Simulation summary

At the transition-state theory on rev-vdW-DF2//r2SCAN+rVV10 level, the reaction (O)2GaMe* + H2O → (O)2Ga(OH)* + CH4 (co-reactant's ligand exchange; following O-H* + GaMe3 → O-GaMe2* + CH4 and then O-H* + O-GaMe2* → (O)2GaMe* + CH4; the grafted Ga is bonded to two O of the surface) on a-SiO2 (4.1 OH/nm²) (A_cell = 1.45 nm²) (remark: r2SCAN+rVV10 missed its lab check on barriers; one patch of a glass that a learned potential made) shows a log10 of the rate constant of crossing the barrier in s⁻¹ (from the adsorbed state, 400 °C) of 1.5.